Computed values

ordered Ga0.5Al0.5N in P3m1; DFT-PBE (remark: doubtful: it includes the strain energy of another functional's geometry); formation energy from the elements -0.92 eV/atom
InAl5N3As3 in P3m1; DFT-PBEsol; formation energy from the elements -0.47 eV/atom
Mn3SnC in Pm-3m; DFT-PBEsol; formation energy from the elements -0.12 eV/atom
TiTaAgCu2 in I4mm; DFT-PBEsol; formation energy from the elements 0.08 eV/atom
IrFeCoSi in F-43m; DFT (LDA); formation energy from the elements -0.29 eV/atom
Y2TiAlO6 in P4/mmm; DFT-PBE; formation energy from the elements -3.03 eV/atom
PbAl2HfO6 in P4/mmm; SCAN; formation energy from the elements -2.82 eV/atom
CuAgB2C2 in P-3m1; vdW-DF-cx (remark: doubtful: it includes the strain energy of another functional's geometry); formation energy from the elements 0.27 eV/atom
TiMn2NbO8 in Cmmm; DFT-r2SCAN (remark: not the ground state); formation energy from the elements -2.59 eV/atom
HfV2TaN4 in P3m1; PET-OMAD-S (machine-learned potential); formation energy from the elements -1.37 eV/atom
HfPtSe4 in C2/m; DFT (LDA) (remark: doubtful: it includes the strain energy of another functional's geometry); formation energy from the elements -0.75 eV/atom
ordered In1.5Al0.5O3 in R3; WC (remark: doubtful: it includes the strain energy of another functional's geometry); formation energy from the elements -1.97 eV/atom
BaSc2HfO6 in P4/mmm; r2SCAN+rVV10 (remark: doubtful: it includes the strain energy of another functional's geometry); formation energy from the elements -3.22 eV/atom
BaHg2P2 in P-3m1; DFT (LDA); formation energy from the elements -0.47 eV/atom
WReS2Te2 in P-6m2; PET-OMat-S (machine-learned potential) (remark: doubtful: it includes the strain energy of another functional's geometry); formation energy from the elements -0.11 eV/atom
YScAlN3 in Imm2; WC (remark: doubtful: it includes the strain energy of another functional's geometry); formation energy from the elements -1.84 eV/atom
NbVO4 in Cmmm; DFT (LDA) (remark: doubtful: it includes the strain energy of another functional's geometry); formation energy from the elements -3.00 eV/atom
CuCaP in P-62m; PET-OMAD-S+D3(BJ) (machine-learned potential); formation energy from the elements -0.86 eV/atom
VCoSi in Pnma; LAK (remark: doubtful: it includes the strain energy of another functional's geometry); formation energy from the elements -0.43 eV/atom
ordered Hf0.25Zr0.75O2 in Pm; DFT-PBE (remark: doubtful: it includes the strain energy of another functional's geometry); formation energy from the elements -3.45 eV/atom
Li6PdV2F18 in C2; PBE+U; formation energy from the elements -2.91 eV/atom
PtCu in Pmmn; RPBE; formation energy from the elements -0.10 eV/atom
Ge5Si7 in P3m1; MACE-MPA-0 (machine-learned potential); formation energy from the elements 0.02 eV/atom
In3AlGa2Sb6 in P31m; PBE+D4; formation energy from the elements -0.03 eV/atom